Computed values

HISS run on an N dangling bond (backed by three Ga) near the interface of SiO2 on the polar faces of GaN, 1.0 Å into the GaN from interface 2, the N face, (000-1), of GaN against SiO2, total charge +1, reaction: N-H + H on an anion → bare N + H2 (remark: one path at one site in one model; not checked against measurements) finished: energy of the initial state relative to the neutral dangling bond alone, H2 in the gas and a hole at the valence edge of GaN = -5.29 eV